Computed values

Formula & Space group & Theory & Average volume per atom [A^3/atom] \\
\hline
Sr$_{2}$Ga$_{3}$Si & P$\bar{6}$m2 & r2SCAN & 24.8 \\
LaCo$_{6}$Sn$_{6}$ & P6/mmm & r2SCAN & 17.4 \\
SrLaAuIn & F$\bar{4}$3m & r2SCAN & 29.6 \\
K$_{3}$LiU$_{2}$Se$_{6}$ & C2/m & r2SCAN+rVV10 & 28.6 \\